{"formula": "BeSiSb2", "sg": "I-42d", "xc": "LDA", "formation energy [eV per atom]": 0.1}